Crystal	Symmetry	System	Method	Calculated band gap [eV]
O4 Ti1 W1	Cmmm, no. 65	+4.5% shear strain between [010] and [100]	DFT (PBE)	0.00
C1 Ge1 Pb1 Te1	-	two-dimensional crystal	rSCAN	0.00